[HSE06] CaPd2Sn, (001) surface slab, about 11 Å thick (on the ordered crystal's own axes), with Sr for the outermost Ca: calculated band gap = 0.00 eV
[BEEF-vdW] spinel zinc gallate, Na dopant on a Zn site, 1 in 8: substitution energy = 1.88 eV
[HSE06] In4SnTe5(001) surface (I4/mmm, no. 139), 15.5 Å film: calculated band gap = 0.00 eV
[r²SCAN] TaMoN (P4/nmm, no. 129), Ni dopant on a Mo site, 1 in 8 (remark: doubtful): mean distance from the doped site to its nearest neighbour = 2.077 Å
[r²SCAN] Cd2HgSeTe2 (P3m1, no. 156), neutral antisite Hg on the Cd sublattice (next to 4 Te), 36-atom cell: mean outward shift of the defect site's first shell of neighbours = 0.007 Å, largest shift of a host atom = 0.010 Å
[HSE06] PdCu4Sb (F-43m, no. 216), neutral antisite Pd on the Sb sublattice, 24-atom cell: density of states within about 0.4 eV of the Fermi level = 0.307 states/eV per atom
[SevenNet-l3i5 (machine-learned potential)] Sn2GeSi11 (P1), In substituting for Sn (next to 2 Si and 2 Sn), 1 in 4: substitution energy = 0.03 eV
[GGA-PBEsol] NiBiTe(11-20) surface (P3m1, no. 156), 12.0 Å film: work function = 4.60 eV
[r²SCAN] MgAl2Se4 (P-42m, no. 111), P dopant on a Se site, 1 in 16: substitution energy = 2.04 eV
[LDA] YAgS2(100) surface (P2/m, no. 10), 13.0 Å film (remark: doubtful: it includes the strain energy of another functional's geometry): surface energy = 0.46 J/m2
[GGA-PBEsol] Ta4MoC4 (I4/m): bulk modulus = 299 GPa
[HSE06] stannite-type copper zinc tin sulfide, Hf dopant on a Sn site, 12.5% Hf: calculated widest gap near the Fermi level = 1.387 eV, calculated gap between filled and empty levels = 1.387 eV